Simulation summary

Q: What does r²SCAN give for C15 CaPt2 (at the r2SCAN equilibrium geometry)?
A: The ballistic conductance per area (across the (001) plane) is 0.667 ×10¹⁵ S/m², the ballistic conductance per area (across the (110) plane) is 0.686 ×10¹⁵ S/m² and the ballistic conductance per area (across the (111) plane) is 0.646 ×10¹⁵ S/m².

Q: What does rev-vdW-DF2 give for HCl* → Cl* + H* on N-precovered Rh(111) (6.0 N/nm²) (in-plane cell area 1.01 nm²) (remark: this method missed its lab check on clean surfaces' barriers; the layer has a lower arrangement that the search missed; the layer rearranges into a lower form than its reference; any barrier to entering the layer is left out)?
A: The energy of the transition state relative to the gas-phase reactant is -0.47 eV.

Q: What does PBE0-D3(BJ)/SMD//B3LYP-D4 give for NH3-induced splitting of Si(OH)3-OSiH3 (SiO2 model cluster) at its Si–O bond under aqueous conditions (explicit solvation by 3 further H2O, 1 mol dm⁻³ etchant, by an associative mechanism) (remark: this method missed its lab check)?
A: The Gibbs energy of the reactant complex relative to the separated reactants (25 °C) is 16.0 kJ/mol, the Gibbs energy of the first transition state relative to the separated reactants (Si-N forms, 25 °C) is 54.0 kJ/mol, the Gibbs energy of the intermediate relative to the separated reactants (adduct, 25 °C) is 40.9 kJ/mol, the Gibbs energy of the second transition state relative to the separated reactants (Si-O breaks, 25 °C) is 107.9 kJ/mol and the Gibbs energy of the product complex relative to the separated reactants (25 °C) is 68.6 kJ/mol.

Q: What does r2SCAN+rVV10 give for H2 adsorbed on a full inhibitor layer of trimethoxy(propyl)silane (bound by Si(nPr)(OMe)3 → SiC6H15O3* + ½ H2; 1.9 per nm²) on bare Ru(0001) (1.57 nm² cell) (remark: the adsorbed molecule has a nearly broken bond; the reference surface relaxed to a lower form)?
A: The shortest distance from the molecule's H to the surface's Ru is 1.69 Å, the elongation of the molecule's most stretched H-H bond on adsorption is 26 % and the net Bader charge of the adsorbed molecule is -0.08 e.

Q: What does r2SCAN with HSE06 band edges give for Ba incorporated on the Ti sublattice (Ba_Ti) in rutile TiO2 (μi = μi(pure element) for every species) (remark: not converged with the cell's size; not checked against measurements)?
A: The formation energy with Fermi level in mid gap is 7.03 eV and the most stable charge with Fermi level in mid gap is -2 e.

Task: estimate the r2SCAN+rVV10 result for the etch step *HfF5 + *O + HF(g) + H2O(g) → *HfF5-F + *O-H + H2O(g) (HF splitting its H-F bond over HfF5 and O, with H2O as the proton's relay) on fluorine-terminated m-HfO2(-111) with a F surface density of 18.3 nm⁻² (surface area of 1.31 nm² per cell) (remark: other bonds change too; the product isn't quite the equation's; the surface is metastable, as it has a lower form).
Answer: zero-point correction to the reaction energy (from the separated reactants to the separated products) 0.12 eV

Q: What does HSE give for an O₂Si≡Si• centre near the SiO2/Si(110) interface (1.4 Å into the amorphous SiO2 from interface 1, total charge 0, reaction: Si-H + HF → Si-F + H2) (remark: one path at one site in one model; the products have a lower arrangement; not checked against measurements)?
A: The energy of the final state relative to the neutral passivated site alone and HF in the gas is -0.72 eV.

Task: estimate the DD-PBE0 on HSE06 geometries result for S incorporated on the O sublattice (S_O) in cubic In2O3 (charge +1, spin 1/2, about C1 symmetry, nucleus: In with 5 O at 2.08 to 2.34 Å and 1 S at 2.36 Å, 2.36 Å from the atom with the most spin) (remark: this charge is never the stable one).
Answer: quadrupole coupling eQVzz/h of ¹¹⁵In -207 MHz and net spin on the atom (in its Voronoi cell) -0.001 electrons

Q: What does ωB97M-V//ωB97X-D3(BJ) give for the gas-phase dissociative ionization e⁻ + SnCl2(NMe2) → SnCl(NMe2) + Cl⁺ + 2 e⁻ (remark: not checked against measurements)?
A: The thermochemical threshold energy at 0 K is 15.20 eV.

Q: What does GGA-PBEsol give for Li incorporated on the Be sublattice (Li_Be) in wurtzite BeO (charge state -1)?
A: The on-site force constant of Li (softest direction) is 9.0 eV/Å², the on-site force constant of Li (intermediate direction) is 10.3 eV/Å² and the on-site force constant of Li (stiffest direction) is 10.3 eV/Å².

Task: estimate the r2SCAN+rVV10 result for atomic Cl adsorbed on Ge(111), with one Cl on each top Ge atom (at an adsorbate coverage of 0.80 per square nanometre) (remark: not checked against measurements; a self-trapped state could be lower; the gap nearly closes, so it's sensitive to the cell and method; a bond of the surface opens).
Answer: adsorption energy (negative if bound) -0.99 eV and adsorption energy (against half a free Cl2 molecule) 0.32 eV

Q: What does HSE06 on r2SCAN+rVV10 geometries give for zinc blende Al0.67Sc0.33N with Mg on 2.08% of the cation sites and Hf on 2.08% of the cation sites (stress-free, one quasi-random Al30Sc16HfMgN48 cell) (remark: not checked against measurements)?
A: The energy relative to the wurtzite phase is 121.0 meV per formula unit.